DFT results

At the r2SCAN level, B_Mo in a-Mo2C (arithmetic mean over sites) (remark: not checked against measurements; a learned potential made the glass; some hops differ from the host atom's; only 2 sites gave a value; sites were chosen for an easy hop of the host's atom) shows an E_bind to an adjacent Mo vacancy (> 0 for attraction) of 0.18 eV and an activation energy of the vacancy hop relative to that of Mo itself (difference in barriers minus vacancy binding) of 0.12 eV.